DFT results

With DFT-r2SCAN, we obtain for a (110)-oriented surface of Co3Rb2S4 (No. 72) (Rb termination above 2 S) an on-site magnetic moment μ of the outermost Co atoms of 2.06 μ_B.

Calculations on a (100)-oriented surface of AgIrTi4 (No. 123) (a half-occupied layer of Ti2Ag termination above Ti2Ir) with DFT-r2SCAN yield an E_vac − E_F of 3.38 eV.

Calculations on a (001)-oriented surface of VMg4O5 (No. 87) (VMg4O5 termination above VMg4O5) with r2SCAN+U yield an outward displacement of the outermost Mg atoms relative to the slab centre of -0.04 Å, an outward displacement of the outermost V atoms relative to the slab centre of 0.02 Å and an outward displacement of the outermost O atoms relative to the slab centre of 0.01 Å.

Calculations on a (100)-oriented surface of AuLaO3 (No. 57) (LaO2 termination above O, from the bulk band edges) with DFT-r2SCAN yield an ionization potential (IP) of 5.27 eV.

Calculations on helium diffusing interstitially in α-quartz SiO2 (No. 154) (neutral charge state) with DFT-r2SCAN yield a migration energy barrier along the [0 0 1] direction of 0.28 eV and an E_m (3D, upper bound) of 0.47 eV.

With DFT-r2SCAN, we obtain for a (10-10)-oriented surface of Al3Sr3Ge2SbO14 (No. 150) (O termination above Sr, from the bulk band edges) an E_vac − E_CBM of 3.11 eV.

With r2SCAN with HSE06 band edges, we obtain for Si vacancy in GeSi3 (P-4m2) (site 1c at 0.5 0.5 0.5) (remark: further charges may be stable) a N_unpaired (q = 0) of 0.00 and a N_unpaired (q = -1) of 1.

With r2SCAN with HSE06 band edges, we obtain for dysprosium on the copper site in Cu2BaO2 (I41/amd, no. 141) (under the most favorable growth conditions for the defect) (remark: further charges may be stable) a formation energy with the Fermi level at midgap of 3.06 eV.

With DFT-r2SCAN, we obtain for the (001) surface of ScTi2 (Cmcm) (ending in ScTi2 over ScTi2) an E_vac − E_F of 3.99 eV.

Calculations on a (112)-oriented surface of W3Ti (No. 71) (W3Ti termination above W3Ti) with DFT-r2SCAN yield an E_vac − E_F of 4.80 eV.

Calculations on a (103)-oriented surface of ZrTbSb (No. 139) (Zr termination above Sb and, on the other side, Sb termination above Tb) with r2SCAN+rVV10 yield a mean E_surf of 1.65 J m⁻² and an average isotropic surface stress (positive = tensile) of 1.0 N/m.

With DFT-r2SCAN, we obtain for a (123)-oriented surface of Mg7Ba6F26 (No. 71) (F termination above 2 F, F, 2 F, MgF5, Mg and Ba3Mg2F2) a surface energy per unit area of 0.60 J m⁻².

Calculations on the point defect P_Ge in half-Heusler PtTiGe (No. 216) with r2SCAN with HSE06 band edges (remark: further charges may be stable) yield a (1+/0) defect level above the top of the valence band of 1.61 eV and a (1+/0) defect level below the bottom of the conduction band of 0.02 eV.

Calculations on a (001)-oriented surface of Cr2Yb2C3 (No. 12) (Yb termination above C) with DFT-r2SCAN yield an azimuthally averaged tensile surface stress of 0.6 N/m.

Calculations on a randomly substituted solid solution of Cr2Ga0.75Al0.25C (No. 194) with DFT-r2SCAN yield a cell volume per atom of 11.8 Å3/atom.

With r2SCAN+rVV10 with HSE06 band edges, we obtain for the point defect Li_Mg in ordered Mg0.4Cd0.2Zn0.4Te (No. 119) (remark: further charges may be stable) a N_unpaired (q = 0) of 1 and a N_unpaired (q = -1) of 0.00.

Calculations on the point defect Mg_Ga in GaAs with DFT-HSE06 yield a M_tot (q = -1) of 0 μ_B.

With r2SCAN with HSE06 band edges, we obtain for the point defect Li_Sr in ZnSr2S3 (No. 62) (site 4c at 0.24 0.25 0.96, in the growth that favours it most) (remark: further charges may be stable) a formation energy with the Fermi level at midgap of 0.11 eV.

Calculations on the point defect Va_Sb in Ge2Sb2Se5 (No. 164) with DFT-HSE06 yield a (0/1−) defect level above the top of the valence band of 0.00 eV, a (0/1−) defect level below the bottom of the conduction band of 0.46 eV, a (1−/2−) defect level above the top of the valence band of 0.00 eV, a (1−/2−) defect level below the bottom of the conduction band of 0.46 eV, a (2−/3−) defect level above the top of the valence band of 0.00 eV and a (2−/3−) defect level below the bottom of the conduction band of 0.46 eV.

With DFT-HSE06, we obtain for S on O's site next to interstitial H in monoclinic HfO2 (P21/c) (remark: S_O–H_i(+5) may not be converged; a level of S_O–H_i may be missing) a (5+/3+) defect level above the top of the valence band of 1.21 eV and a (5+/3+) defect level below the bottom of the conduction band of 4.48 eV.

With r2SCAN+U+rVV10, we obtain for Ag2MnCl6 (R-3) an Ag magnetic moment of -0.04 μ_B, a Mn magnetic moment of 3.28 μ_B and a Cl magnetic moment of -0.06 μ_B.

Calculations on the Si_Zr-Si_Zr associate in m-ZrO2 with DFT-r2SCAN yield a (1+/0) defect level above the top of the valence band of 0.32 eV.

Calculations on the neutral point defect Va_Hf in Al3Hf2 (No. 43) (Hf-rich) with DFT-r2SCAN yield a defect formation enthalpy ΔH_f of 3.35 eV.

Calculations on vanadium at an interstitial site in Si with DFT-HSE06 (remark: another spin is within 0.1 eV) yield a M_tot (q = 0) of 5 μ_B.